Crystal & Case & Theory & Remark & Most-stable-site formation energy (charge -1, OH plus two adjacent trapped electrons) [eV] \\
\hline
H_i in a-InGaZnO$_{4}$ & 168-atom model no. 7, E$_{F}$ = E$_{CBM}$, chemical potential from ½H$_{2}$ & HSE06 & a learned potential made the glass; not checked against measurements; includes a lasting rearrangement of the glass & -0.02 \\